Simulation summary

crystal & space group & system & functional & remark & result \\
\hline
YSc$_2$SnC & P4/mmm, #123 & - & LAK & - & density of states within about 0.2 eV of the Fermi level 0.464 states/eV per atom \\
NiNb & Pm$\bar{3}$m, #221 & - & PBEsol & - & density of states within about 0.2 eV of the Fermi level 1.424 states/eV per atom; mean Fermi velocity 3.435 10⁵ m/s \\
Sr$_2$Pt$_4$SnGeSi$_2$ & P$\bar{4}$m2, #115 & at 4 gigapascals & PBEsol & - & density of states within about 0.2 eV of the Fermi level 0.416 states/eV per atom \\
hexagonal USi$_2$ & - & +2% (10$\bar{1}$0) biaxial strain & MS-B86bl & - & density of states within about 0.2 eV of the Fermi level 1.616 states/eV per atom; mean Fermi velocity 1.869 10⁵ m/s; spin polarisation near the Fermi level 48.23 %; largest spin moment on one atom 1.633 μB; energy relative to the unstrained cell 6.604 meV/atom; mean in-plane stress, positive in tension 3.188 GPa \\
Nb4Ta3Mo2 & P-3m1 & on the lattice of Nb4W3Mo2 & HSE06 & doubtful & density of states within about 0.2 eV of the Fermi level 0.811 states/eV per atom \\
TaVMo & Imma, #74 & +1.2% shear, axes [010] and [001] & PBEsol & - & density of states within about 0.2 eV of the Fermi level 0.471 states/eV per atom; energy relative to the unstrained cell 0.567 meV/atom; shear stress 0.972 GPa \\
nickeline (NiAs) & P6$_3$/mmc, #194 & +1.5% (0001) biaxial strain & WC & - & density of states within about 0.2 eV of the Fermi level 0.622 states/eV per atom; mean Fermi velocity 5.178 10⁵ m/s \\
CrMoPAs$_3$ & Cm, #8 & in the unit cell of WMoPAs$_3$ & HSE06 & - & density of states within about 0.2 eV of the Fermi level 0.126 states/eV per atom \\